First-principles data

We ran rVV10 on Zr4Te3Se5 (Cm) and found that its enthalpy of formation is -1.13 eV atom⁻¹.

When lanthanum niobate (No. 36) is calculated with r²SCAN+rVV10, the enthalpy of formation is -3.44 eV atom⁻¹.

When TaGeSi (No. 22) is calculated with SevenNet-l3i5 (machine-learned potential), the enthalpy of formation is -0.32 eV atom⁻¹.

We ran optB88-vdW on VRh3 (P63/mmc) and found that its enthalpy of formation is -0.40 eV atom⁻¹.

When Re₃Nb₂ (No. 12) is calculated with r2SCAN meta-GGA, the enthalpy of formation is -0.12 eV atom⁻¹.

When ZnCd₄SeTe₄ (No. 119) is calculated with r²SCAN+SOC (remark: doubtful: it includes the strain energy of another functional's geometry), the enthalpy of formation is -0.59 eV atom⁻¹.

We ran vdW-DF2 on SnYRbBr₆ (No. 149) (remark: doubtful: it includes the strain energy of another functional's geometry) and found that its enthalpy of formation is -1.91 eV atom⁻¹.

When Pd₃Rb₂Se₄ (No. 69) is calculated with SevenNet-l3i5 (machine-learned potential), the enthalpy of formation is -0.73 eV atom⁻¹.

We ran PET-MAD-S 1.6 (machine-learned potential) on Sn₂GaTi₆ (No. 189) and found that its enthalpy of formation is -0.37 eV atom⁻¹.

When TiIr (Pm-3m) is calculated with r²SCAN+rVV10, the enthalpy of formation is -0.83 eV atom⁻¹.

When InTiY₂N (No. 123) is calculated with r²SCAN+rVV10, the enthalpy of formation is -1.14 eV atom⁻¹.

We ran r2SCAN meta-GGA on Cd4ZnSTe4 (Cm) and found that its enthalpy of formation is -0.60 eV atom⁻¹.

We ran r²SCAN+SOC on Mo₂Si (No. 140) and found that its enthalpy of formation is -0.31 eV atom⁻¹.

We ran MS2 on SnSi₆C (No. 111) (remark: doubtful: it includes the strain energy of another functional's geometry) and found that its enthalpy of formation is 0.34 eV atom⁻¹.

When Cu₂OSe (No. 122) is calculated with r2SCAN meta-GGA, the enthalpy of formation is -0.33 eV atom⁻¹.

When Mo₂VB₂ (No. 127) is calculated with PET-OMAD-S (machine-learned potential), the enthalpy of formation is -0.62 eV atom⁻¹.